Task: estimate the DFT-HSE06 result for Cu on Si's site in diamond cubic Si (space group Fd-3m) (charge +1, spin 1, about C3v symmetry, nucleus: Si with 3 Si at 2.35 to 2.36 Å and 1 Cu at 2.42 Å, 2.42 Å from the atom with the most spin) (remark: the ground state is unsure; rough, as it's sensitive to the k-mesh; the isotropic part lacks core polarization).
Answer: isotropic ²⁹Si hyperfine parameter A_iso -6.35 MHz and anisotropic ²⁹Si hyperfine constant b (A∥ = a + 2b) -1.81 MHz